GaSb (gallium antimonide), point defect O_Sb, spin magnetic moments of 0 and 1 μB in charge states +1 and 0, respectively by DFT (r2SCAN) (remark: one charge is never the lowest (negative U); such values missed their lab check) => E(q = +1, Req of q = 0) − E(q = +1, Req of q = +1) 0.29 eV, dimensionless Huang–Rhys coupling constant S for the defect relaxing in charge state +1 from its charge 0 geometry 29, effective phonon frequency ħΩ for charge state +1 in the +1/0 configuration coordinate diagram 10 meV, E(q = 0, Req of q = +1) − E(q = 0, Req of q = 0) 0.16 eV, dimensionless Huang–Rhys coupling constant S for the defect relaxing in charge state 0 from its charge +1 geometry 16, effective phonon frequency ħΩ for charge state 0 in the +1/0 configuration coordinate diagram 9 meV